* cobalt disilicide (CoSi2) [Fm-3m, No. 225], cleavage along a (111) plane doped with Ir at Co sites, fluorite-type structure, 2.05 Ir per nm² or 1 per 4 primitive cells of the plane, neutral cell, cut between atomic planes 1.53 Å apart, with Si outermost on both sides: r2SCAN+rVV10 on r2SCAN geometries (remark: not checked against measurements) change in relaxed ideal work of fracture per Ir atom (energy at the new surface minus that in the bulk, negative if embrittling) -0.44 eV, relative shift of the relaxed separation work from the pure-crystal value -3.8 %, relaxed W_sep (total for the two surfaces) 3.70 J/m^2
* molybdenum (Mo) [Im-3m, No. 229], cleavage along a (100) plane doped with Ir at Mo sites, 2.52 Ir per nm² or 1 per 4 primitive cells of the plane, neutral cell, cut between atomic planes 1.58 Å apart: r2SCAN+rVV10 on r2SCAN geometries (remark: the same calculation in r2SCAN missed its lab check; r2SCAN probably overstates the clean faces' magnetism) change in relaxed ideal work of fracture per Ir atom (energy at the new surface minus that in the bulk, negative if embrittling) -1.52 eV, relative shift of the relaxed separation work from the pure-crystal value -8.2 %